When W at the Σ17 (530)[001] symmetric tilt grain boundary in bcc Mo (substituting on the most open Mo site, one solute atom per 0.87 nm²) is calculated with r2SCAN meta-GGA (remark: this method missed its lab check), the impurity segregation energy with respect to the substitutional position in bulk Mo (negative = attractive) is 0.12 eV.